Simulation summary

We ran SevenNet-0 (machine-learned potential) on the (0001) surface plane of La2Pd6B (lanthanum palladium boride) [R-3m, rhombohedral] (film thickness 10.3 Å) (remark: doubtful) and found that its specific surface energy is 0.7 J m-2.